DFT results

When the F–F complex (F$_{\mathrm{O}}$–F$_{\mathrm{O}}$) in baddeleyite-type HfO$_{2}$ (charge -1, spin 1/2, on the O site with 3 Hf at a mean 2.08 Å and the O site with 3 Hf at a mean 2.08 Å, about C1 symmetry, nucleus: Hf with 5 O at 2.05 to 2.60 Å and 1 F at 2.23 Å, with the most spin) is calculated with PBEsol on HSE06 geometries, the atomic spin population (Voronoi partitioning) is 0.279 electrons.
When the etch step HBr(g) → Br (on 1 Sn) + H (on 1 O) (HBr splitting its H-Br bond, starting over Sn and O) on bare rutile SnO2(110) (1.29 nm² cell) is calculated with RPBE//r²SCAN+rVV10 (remark: not checked against measurements; sensitive to the slab's thickness), the relative energy of the product (separated reactants = 0) is -1.64 eV.
We ran rev-vdW-DF2 on a stack of two identically oriented WSe$_{2}$ monolayers gliding from the AbA BcB to the AbA CaC arrangement (under a vertical pressure of 1 GPa, sites lettered from the bottom, anions in capitals) (remark: not checked against measurements; sensitive to the choice of valence shells) and found that its potential energy barrier for sliding one layer over the other is 23.07 meV per unit cell, its energy barrier per unit area for interlayer sliding is 2.448 meV Å⁻² and its maximum shear stress along the interlayer sliding path is 648 MPa.
When F substituting for As (F$_{\mathrm{As}}$) in cubic GaAs (charge +1, spin 1/2, about Cs symmetry, nucleus: Ga with 3 As at 2.40 to 2.42 Å, 4.21 Å from the atom with the most spin) is calculated with PBEsol on HSE06 geometries (remark: this charge is never the stable one; the isotropic part lacks core polarization), the ⁶⁹Ga isotropic hyperfine coupling is 41.1 MHz and the ⁶⁹Ga anisotropic hyperfine parameter b (A∥ = a + 2b) is 20.3 MHz.
When gaseous Ru(OH)⁻ (quintet, anion of: hydroxoruthenium) is calculated with ωB97X-D3(BJ) (remark: a ground state's spin is unsure), the Ru Hirshfeld charge is -0.56 e, the Hirshfeld partial charge of the OH fragment is -0.44 e, the Hirshfeld ρ$_{s}$(Ru) is 3.80 and the OH ligand Hirshfeld spin population is 0.20.
When O in an interstitial position (O$_{\mathrm{i}}$) in beta-Si$_{3}$N$_{4}$ (net spin 1 μB at charge +1 and 0 μB at charge 0, in a metastable form at charge 0) is calculated with r²SCAN (remark: this method missed its lab check), the trap level E$_{t}$ − E$_{v}$ (+/0) is 0.27 eV and the trap depth E$_{c}$ − E$_{t}$ (+/0) is 4.72 eV.
When SiH2(NMe2)2 adsorbed on α-cristobalite SiO2(101) with 2.4 OSiMe3 and 2.4 OH per nm² (coverage 0.61 per nm², intact) is calculated with r²SCAN+rVV10 (remark: not checked against measurements; distant slab atoms move, so it may depend on the cell's size; one of several forms of this termination), the binding energy to the surface (negative if bound) is -0.70 eV.
When the reaction CH3CH(CH3)O* → CH3C(CH3)O* + H* on W(110) is calculated with optB88-vdW//rev-vdW-DF2 (remark: the same calculation in rev-vdW-DF2 missed its lab check), the reaction barrier measured from the adsorbed reactant is 0.94 eV.
We ran r²SCAN on r²SCAN+rVV10 geometries on a surface Al atom (bonded to 5 O, and to S of the adsorbate; 2.0 Å below the adsorbate-free surface's top heavy atom) beside intact adsorbed MeSH on amorphous Al$_{2}$O$_{3}$ with a surface OH density of 7.2 nm⁻² (coverage 0.90 per nm²) (remark: one small patch, and a learned potential made the glass; the surface is metastable, as it has a lower form) and found that its Bader charge on Al in the ground state is 2.50 e and its Bader charge of Al with the core hole (hole charge included) is 2.86 e.
When the gas-phase reaction SnH3(nPr) → SnH4 + propene is calculated with PBE0-D3(BJ), the modulus of the imaginary harmonic frequency of the transition structure is 1044 1/cm, the transition-state C-H bond length (bond being broken) is 1.801 Å, the transition-state Sn-C bond length (bond being broken) is 2.432 Å and the length of the incipient Sn-H bond at the first-order saddle point is 1.926 Å.
We ran DD-PBE0 + transition-state theory with r²SCAN prefactors on interstitial hydrogen in amorphous gallium zinc oxide (Ga:Zn = 1:2) (156-atom sample no. 6) (remark: a learned potential made the glass; the activation energy is too high, to judge by measurements; a lower path may be missing) and found that its log₁₀(D / cm² s⁻¹) in charge state +1 at 100 °C is -17.5, its log₁₀(D / cm² s⁻¹) in charge state +1 at 200 °C is -14.0, its log₁₀(D / cm² s⁻¹) in charge state +1 at 300 °C is -11.6 and its log₁₀(D / cm² s⁻¹) in charge state +1 at 400 °C is -10.0.
When the ligand transfer F* + Hacac → acac* + HF, which hands acac to a top In atom (originally bonded to 6 F) on InF3(01-12) (1.17 nm² cell) is calculated with r²SCAN+rVV10 (remark: the product has a lower form), the d_O-In (new bond, product) is 2.24 Å.
When AlEt3 adsorbed on amorphous InGaZnO4 with 6.9 OH per nm² (coverage 0.86 per nm², intact) is calculated with r²SCAN+rVV10 (remark: one small patch, and a learned potential made the glass; the surface is metastable, as it has a lower form; at best metastable, as a reacted form is lower in r2SCAN+rVV10), the d$_{min}$(Al_ads-O_surf) is 1.90 Å and the largest-magnitude change in Al-C bond length on adsorption (signed) is 0.043 Å.
When the vacancy–vacancy complex (V$_{\mathrm{O}}$–V$_{\mathrm{O}}$) in A-type La$_{2}$O$_{3}$ (charge -3, spin 3/2, on the O site with 4 La at a mean 2.39 Å and the O site with 4 La at a mean 2.39 Å, about C2h symmetry) is calculated with HSE06 (remark: the ground state is unsure), the total spin population on the La atoms is 1.98 electrons and the total spin population on the O atoms is 1.02 electrons.
When the reaction H* + H* → H2(g) (recombinative desorption) at the two atoms of one dimer (Ga-H and P-H) on otherwise pristine GaP(001)-2×4 in the mixed-dimer model (2.36 nm² cell) is calculated with transition-state theory on r²SCAN+rVV10 (remark: this method missed its lab check on barriers; a higher saddle may lie on the way; the surface rearranged as it relaxed), the log10 k (k in s⁻¹) at 400 °C is 3.4, the log10 k (k in s⁻¹) at 550 °C is 5.2 and the log10 k (k in s⁻¹) at 700 °C is 6.4.
We ran rev-vdW-DF2 on Ti(CH3)2Cp2 adsorbed on Si-terminated C49-TiSi2(021) (axes a < c < b) and found that its ΔE$_{ZPE}$ upon adsorption is 0.03 eV, its net Bader charge of the adsorbate is -0.31 e, its work function change upon adsorption at one adsorbate per 1.9 nm² is -1.10 eV and its wavenumber of the stiffest harmonic adsorbate mode is 3166 1/cm.
When interstitial H next to interstitial H in Si2N2O in Cmc21 (in its lowest form at each charge) is calculated with DD-r²SCAN (remark: the pair may not be bound; not checked against measurements), the lowest of the three principal elastic dipole components, charge +2, Fermi level pinned to the VBM (positive = lattice dilation) is -6.1 eV, the second-largest principal value of the elastic dipole tensor P$_{ij}$ at q = +2 with the Fermi level at the valence band edge (positive sign for expansion) is -5.6 eV and the largest principal value of the elastic dipole tensor in charge state +2 with the Fermi level at the VBM (positive for lattice expansion) is -3.9 eV.
We ran rev-vdW-DF2//r²SCAN+rVV10 on the reaction NiBr2* → Ni vacancy + NiBr2(g) at a top Ni atom (originally bonded to 5 Cl) on (10$\bar{1}$4)-oriented NiCl$_{2}$ surface (1.44 nm² cell) (remark: not checked against measurements) and found that its energy required for desorption of the etch product is 2.75 eV.
We ran HISS on Al substituting for Zr (Al$_{\mathrm{Zr}}$) in monoclinic ZrO$_{2}$ in P2$_{1}$/c (net spin 2 μB at charge +1 and 1 μB at charge 0) (remark: the same atoms are lower as another defect; the host also self-traps holes; such values missed their lab check) and found that its optical ionization energy (vertical) for hole detrapping from charge +1 is 2.45 eV.
We ran r²SCAN on CeO2 in Fm-3m (fluorite-type structure, in shear on (111) along [11-2], other stresses relaxed) and found that its relative change in shear-plane spacing at 1.4% shear strain is 0.0 %, its relative change in shear-plane spacing at 3.5% shear strain is 0.1 %, its relative change in shear-plane spacing at 7% shear strain is 0.6 %, its relative change in shear-plane spacing at 10.5% shear strain is 1.2 %, its relative change in shear-plane spacing at 14% shear strain is 2.0 % and its relative change in shear-plane spacing at 17.5% shear strain is 2.8 %.
When polar orthorhombic (Pca21) HfO$_{2}$ with Si on 6.25% of the cation sites ((111) film at +1% biaxial strain, one quasi-random Hf30Si2O64 cell, uniform polarization reversal through the tetragonal structure) is calculated with HSE06 on r²SCAN+rVV10 geometries (remark: not checked against measurements; the path passes a structure below both polar states; the tetragonal structure is distorted), the polarisation switching barrier is 12.6 meV per formula unit.
We ran r²SCAN ΔSCF on r²SCAN+rVV10 geometries on an O atom (in C4H10AlO; bonded to C and Al, and to Ir of the surface) of reacted AlMe2(OiPr) (split into C4H10AlO (on Ir and O) and CH3 (on O)) on p(2×2)-O/Ir(111) (0.25 ML, fcc hollow) (coverage 0.98 per nm²) (remark: not checked against measurements; other products may be lower) and found that its core-level O 1s binding-energy shift (relative to O bonded to C and Al in gaseous AlMe2(OiPr), after adding the adsorbate-free surface's work function) is -0.26 eV, its initial-state part of the O 1s shift (relative to O bonded to C and Al in gaseous AlMe2(OiPr), after adding the adsorbate-free surface's work function) is 2.45 eV and its final-state (screening) part of the O 1s shift (relative to O bonded to C and Al in gaseous AlMe2(OiPr), after adding the adsorbate-free surface's work function) is -2.71 eV.
We ran rev-vdW-DF2 on Nb on Mo(110) in pseudomorphic registry (remark: the same calculation in r2SCAN+rVV10 missed its lab check on wetting; the program warned about an electronic state) and found that its adsorption energy per atom of the first monolayer, free-atom reference (positive = exothermic) is 7.71 eV.
When atomic O adlayer on Al/Ni-terminated NiAl(110) (0.94 nm² cell) is calculated with rev-vdW-DF2 (remark: not checked against measurements; the surface itself rearranges; at best metastable in rev-vdW-DF2; may be far too high, as forms that rebuild the surface were set aside), the adlayer formation energy per adsorbate at 14.9/nm², with gas-phase O$_{2}$ as the reference state is -3.27 eV.
When the reaction Si-N + NH3 → Si-NH2 + H-N of one molecule with one Si-N bond in hydrogenated a-SiCN containing 39 atom % H (Si$_{36}$N$_{22}$C$_{28}$H$_{54}$ supercell) (at one 1.77 Å bond picked as typical, with the attacked Si bonded to 1 N and 3 C, and the leaving N to 3 Si at angles of 113° and 119° to the bond, in the product) is calculated with r²SCAN+rVV10 (remark: the glass is a bond-switching model), the Bader effective charge of the Si being attacked is 2.83 e, the net atomic charge of the leaving N from Bader analysis is -2.12 e, the Bader charge of the nitrogen from the molecule is -1.56 e and the Bader charge q(H) of the transferred atom is 0.53 e.
We ran PBE0-D3(BJ)//ωB97X-D3(BJ) on the dissociation of TiF$_{4}$(C$_{2}$H$_{4}$) into TiF$_{3}$(C$_{2}$H$_{4}$) and F in the gas phase (remark: not checked against measurements) and found that its bond strength (BDE, 0 K) is 5.05 eV.
We ran r²SCAN-D4//PBE0-D3(BJ) on the gas-phase reaction TaF4(SH) → TaF4 + SH (remark: not checked against measurements) and found that its bond dissociation enthalpy at 298 K is 332.8 kJ/mol.
When single Fe atom on freestanding 1T-HfS$_{2}$ monolayer with two S vacancies at nearest sites on opposite faces (where it lands, in a periodic sheet of 46 atoms) is calculated with r²SCAN+rVV10, the ε$_{HOMO}$ relative to E$_{vac}$ on the atom's side is -5.01 eV and the bottom empty electronic level, measured from the vacuum level on the side where the atom sits is -4.90 eV.
We ran PBE0-D3(BJ)//ωB97X-D3(BJ) on the gas-phase dissociative electron attachment e⁻ + GeS2 → GeS + S⁻ (remark: not checked against measurements) and found that its thermodynamic threshold (T = 0 K) is 0.73 eV.
When a missing O atom near the interface of Al$_{2}$O$_{3}$ on In$_{0.5}$Ga$_{0.5}$As(001) terminated by cations (0.8 Å into the amorphous Al2O3 from interface 2, the lower cation-terminated (001) face of In0.5Ga0.5As against Al2O3, at a site bonded to 1 Al + 1 Ga + 1 In) is calculated with HISS (remark: one site in one model; shallow levels aren't counted; includes a wider rearrangement of the stack; a lower structure may be missing), the equilibrium trap charge state with the Fermi level at E$_{v}$ of In$_{0.5}$Ga$_{0.5}$As is 2 e and the q(E$_{F}$ = E$_{CBM}$), In$_{0.5}$Ga$_{0.5}$As is 0.00 e.
When SiF* + H* → HF* + Si* on CoSi$_{2}$ (111), Si-terminated surface is calculated with rev-vdW-DF2 (remark: this method missed its lab check), the activation energy E$_{a}$ (reference: reactants adsorbed separately) is 2.14 eV.
When a regular silicon-silicon bond close to the Si(001)/nitrided SiO$_{2}$ interface (1.2 Å into the Si from interface 1, total charge 0, reaction: Si-Si + H2 → Si-H + H-Si) is calculated with HSE06 (remark: one path at one site in one model; not checked against measurements), the forward activation energy is 2.22 eV, the backward barrier is 1.25 eV and the reaction energy ΔE$_{r}$ (E$_{FS}$ − E$_{IS}$) is 0.97 eV.